Calculated properties

WSiO4 (Pmmm), Pmm2 order with 50% unlike pairs
functional: PBEsol
remark: doubtful: a label or description may not fit the structure that was computed
energy difference ΔE with respect to the I41md ordered configuration: -18.20 meV per atom